| crystal | method | remark | highest Γ-point phonon frequency [cm-1] |
|---|---|---|---|
| double perovskite ReFeCa2O6 | PBEsol+U | without LO-TO splitting | 751 |